Calculated properties

| formula | system | functional | remark | median relative site energy vs. the most stable site, other sites only [eV] |
|---|---|---|---|---|
| one oxygen atom introduced into the amorphous Cu50Ta50 structure | averaged over structural models | r2SCAN on a learned potential's geometries | a learned potential made the glass; too high, as those sites weren't relaxed in DFT | 1.60 |
| one carbon atom introduced into the amorphous TaC structure | averaged over structural models | r2SCAN on a learned potential's geometries | a learned potential made the glass; too high, as those sites weren't relaxed in DFT | 2.91 |